First-principles data

compound	space group	system	functional	remark	result	lab value
kesterite-type copper magnesium tin selenide	-	-	r2SCAN meta-GGA	-	r2SCAN electronic dielectric constant 11.27	-
Ca₃Ga₂Hf₂SiO₁₂	I4₁/acd	-	Boltzmann equation in r2SCAN	-	relative coherence contribution to the lattice thermal conductivity at 300 K (BTE, r2SCAN) 15.16 %; r2SCAN Boltzmann-equation mean phonon linewidth relative to frequency at 300 K 1.52 %	-
CaSnTeO₆(0001)	P312	-	r2SCAN meta-GGA	-	surface energy per unit area 0.89 J m⁻²	-
V₃Rh₂	I4/mmm	-	r2SCAN meta-GGA	-	volume per atom 13.5 Å³/atom	-
BaAgGa₆	P4/mmm	-	r2SCAN meta-GGA	-	bulk modulus K 60 GPa	-
Ba₃AlSb₃	Cmce	-	r2SCAN+rVV10	-	largest principal value of the r2SCAN BTE lattice thermal conductivity tensor at 300 K 1.25 W/(m K)	-
Ho₃GaTe₂	C2/m	-	HSE06 hybrid DFT	4f levels left out	computed Eg 0.00 eV	-
Fe₄CoSiB₂	I4/mcm	-	r2SCAN+DMFT at 600 K with a fixed double counting, paramagnetic, with an assumed rate for phonons	-	DMFT-calculated specific electrical resistance at 600 K 126 μΩ-cm	-
Sr2Au3In4	P-62m	(10-10) surface	r2SCAN meta-GGA	-	surface energy per unit area 0.78 J m⁻²	-
Li₄CdIn₃	P4̄m2	-	r2SCAN+rVV10	-	spin polarization P of the electric current (P < 0 for minority spin) 0.00 %; Fermi velocity (RMS average) 10.94 10⁵ m/s; minimum plasma frequency over all directions 5.38 eV; product of bulk resistivity and electron mean free path 19.2 10⁻¹⁶ Ω m²; minimum ρλ over the transport axes 18.7 10⁻¹⁶ Ω m²; ρλ along the worst axis 20.3 10⁻¹⁶ Ω m²	-
Ba2LaBiO6	C2/m	-	HSE06 hybrid DFT	-	computed Eg 3.54 eV	optical gap = 1.77 eV (monoclinic double perovskite, powder, diffuse reflectance)
Mg2SeS	P-4m2	-	HSE06 hybrid DFT	-	computed Eg 3.83 eV	-
Co2HfGa	Fm-3m	-	r2SCAN, from the optical spectrum	-	ħω_p (Drude) 3.89 eV	-
orthorhombic dicalcium silicide(210)	-	-	r2SCAN meta-GGA	-	surface energy per unit area 0.82 J m⁻²	-
TiSe5	Cmcm	-	r2SCAN meta-GGA	-	visible light transmittance of a film 10 nm thick 40 %; localised surface plasmon Q factor (−ε1/ε2) for 633 nm light 0.12; reflectance at 633 nm 51 %; reflectance contrast between polarisations at 633 nm 33 points; imaginary part of the interband dielectric function averaged over 800–2500 nm 25.8; spectrally averaged (700–1350 nm) volume-normalised absorption of a small nanosphere in water 2.9 μm² per μm³	-
Hf₃Ni₃Sb₄	I4̄3d	-	r2SCAN, Reuss's bound at 300 K	-	r2SCAN-calculated K_Reuss at 300 K 128.9 GPa	-
SrCu5P2	Immm	-	linear response in r2SCAN	-	electron-phonon coupling strength 0.35	-
BaHf(BO3)2	R-3c	-	PBE0	-	formation energy -3.10 eV/atom	-
AgTe₂(100)	Pa3̄	-	r2SCAN+rVV10	-	surface energy per unit area 0.34 J m⁻²	-
Ta3Mo	Immm	(015) surface	r2SCAN meta-GGA	-	surface energy per unit area 2.97 J m⁻²	-
AcAs	Fm-3m	-	r2SCAN meta-GGA	-	mass density 7.50 g/cm3; formation energy with respect to competing phases -452 meV per atom; cohesive energy per atom 4.98 eV/atom	-
Ba₂CdGe₃	C2/m	-	r2SCAN meta-GGA	-	G-modulus 31 GPa; Young modulus 75 GPa	-
Ti₄SiN₃(101̄1)	P6₃/mmc	-	r2SCAN meta-GGA	-	surface energy per unit area 1.93 J m⁻²	-
TlPd₂Se₃	P3̄m1	temperature: 300	GGA-PBEsol	-	four-phonon scattering fraction for heat-carrying phonons at 300 K (BTE, PBEsol) 10.4 %; Λ50 (PBEsol phonon BTE, 300 K) 23.2 nm	-
Ba₅In₂Sb₆	Pbam	-	r2SCAN+rVV10	-	formation energy -1.05 eV/atom	-
CaNiGe₂O₆	C2/c	-	Boltzmann equation in the hybrid HSE06	-	coherence fraction κC/κL at 300 K (HSE06, BTE) 10.59 %; average phonon linewidth-to-frequency ratio at 300 K from the Boltzmann transport equation with HSE06 2.03 %	-
Ti2V3C4	C2/m	-	r2SCAN meta-GGA	-	computed Eg 0.00 eV	-
Ho3GaO6	Cmc21	-	HSE06 hybrid DFT	4f levels left out	computed Eg 5.33 eV	-
TiV₆Mo₃	P2₁/m	-	r2SCAN meta-GGA	-	volume per atom 14.3 Å³/atom	-
tetragonal lanthanum orthovanadate	-	-	HSE06 hybrid DFT	-	κ_lat (a axis, 300 K, HSE06 BTE) 6.65 W/(m K); lattice thermal conductivity along the b axis at 300 K from the Boltzmann transport equation with HSE06 6.65 W/(m K); κL along c at 300 K (HSE06, phonon BTE) 10.04 W/(m K); κ-weighted median phonon MFP (HSE06, BTE, 300 K) 37.0 nm; isotropic average of κl at 300 K in the absence of isotopic disorder (HSE06 Boltzmann transport calculation) 7.79 W/(m K); proportion of heat-carrying phonon scattering due to 4-phonon interactions at 300 K (Peierls-Boltzmann equation, HSE06 hybrid functional) 7.5 %	-
Sb₄Te₃S₃	Pmc2₁	-	HSE06+D3	-	computed Eg 0.69 eV	-
Zr3Be2B4	C2/m	-	r2SCAN, for the best-conducting or the mean polarisation	above a zero of ε1 at 1.81 eV that is too damped to count	energy of the lowest-lying plasmon mode for the most conducting or the mean polarization 19.69 eV	-